DFT results

amorphous InGaZnO4 cooled from the melt at 270 K/ps, O atom (bonded to 1 In and 3 Zn; 3.24 Å from the defect) at an O vacancy (charge 0; the missing O was bonded to 2 Ga and 1 Zn; nearest metals Zn at 1.6 Å, Ga at 1.8 Å, Ga at 1.8 Å, Zn at 3.2 Å and In at 3.4 Å) by LAK on r2SCAN geometries (remark: such values missed their lab check; a learned potential made the glass) → quadrupole coupling C_Q of ¹⁷O 1.47 MHz